DFT results

A Fe-on-Mo substitution in orthorhombic ordered V<sub>3</sub>W<sub>0.5</sub>Mo<sub>0.5</sub> (space group Amm2, #38) (on 1 of 4 sublattice sites) was studied in DFT (PBEsol), where its density of states N(E) averaged over approximately E<sub>F</sub> ± 0.4 eV equals 1.191 states/eV per atom.